Calculated properties

- rutile O2Ti in No. 136, vanadium-on-titanium substitution, spin magnetic moments of 1 and 2 μB in charge states 0 and -1, respectively: DD-r2SCAN (remark: depends on the cell's size; the host also self-traps holes; such values missed their lab check) spectral width of the emission at T = 0 K (h⁺ capture, initial q = -1) 0.44 eV